DFT results

With HSE06 on r²SCAN geometries, we obtain for a Zn atom (bonded to 4 O; 2.83 Å from the defect) at interstitial H (charge -1; as a hydroxyl; nearest metals In at 2.4 Å, In at 2.5 Å, Zn at 2.6 Å, Zn at 2.8 Å and In at 3.0 Å) in amorphous ternary oxide containing indium and zinc in a mole ratio of 1 to 3 (remark: such values missed their lab check; a learned potential made the glass; it may ionize in a larger cell; metals trap two of the electrons, and in HSE06 such forms are almost never as stable as charge +1) a quadrupole coupling C_Q of ⁶⁷Zn of 28.9 MHz.
With HSE06 on r²SCAN geometries, we obtain for a Zn atom (bonded to 5 O at 1.98 to 2.26 Å) in amorphous Ga-Zn oxide (Ga:Zn = 1:2) (defect-free, quenched sample 4) (remark: such values missed their lab check; a learned potential made the glass) a quadrupole coupling C_Q of ⁶⁷Zn of 10.5 MHz.